compound  case  functional  remark  ETS − EIS, with the reactants adsorbed separately as the initial state [eV]
reaction CCCCHO* + O* → CCCCO* + OH* on the Mo(110) surface  -  RPBE//rev-vdW-DF2  -  2.12
the reaction cyclo[C(CHCH3)CHCHCHCHCH]* + O* → cyclo[C(CHCH2)CHCHCHCHCH]* + OH* on Ru(10-11)  -  r2SCAN+rVV10//rev-vdW-DF2  the same calculation in rev-vdW-DF2 missed its lab check  1.30
reaction RhCp(CO)2* + O* → Rh(CO)2* + cyclo[CH(O)CHCHCHCH]* on Rh(111) precovered with 10.2 O per nm²  surface cell area 1.57 nm²  RPBE//rev-vdW-DF2  the barrier may be far too high, as the path may not begin at the reactant's lowest pose; the layer rearranges into a higher form than its reference, and a lower one may exist; the barrier may be too low, as DFT didn't follow the whole path; only an estimate, as no saddle converged  2.73